formula  symmetry  method  formation energy per atom [eV per atom]
C6H6BiCl4N3  P-1, triclinic  r²SCAN+rVV10  -0.31
La2PS  P4/mmm, tetragonal  r²SCAN+rVV10  -2.19
BaPtBr4  I-4m2  r²SCAN+rVV10  -1.33
Pb3GeBr6Cl2  C2/m  r²SCAN+rVV10  -0.98
Sr8MgGa2  C2/m, monoclinic  r2SCAN  -0.15
C7H13N3O3  P-1, triclinic  r²SCAN+rVV10  -0.40
CaAgGa4  Cmcm, orthorhombic  r2SCAN  -0.26
Ta2NbAl2  P4/mbm, tetragonal  r2SCAN  -0.27
CrFe3Ni6  P21/m, monoclinic  r2SCAN  -0.04
Nb8N  P42/mnm, tetragonal  r2SCAN  -0.33
La2RhPt7P  Amm2, orthorhombic  r2SCAN  -0.98
HfZn2Al3  Cmmm, orthorhombic  r2SCAN  -0.23
Hf6GaBi2  P-62m, hexagonal  r2SCAN  -0.34
Fr2TcF7  C2/c, monoclinic  r2SCAN  -2.69
Y2MgRh5Ge2  P4/mbm, tetragonal  r2SCAN  -0.81
Fe2SnI8  C2/m, monoclinic  r²SCAN+U+rVV10  -0.30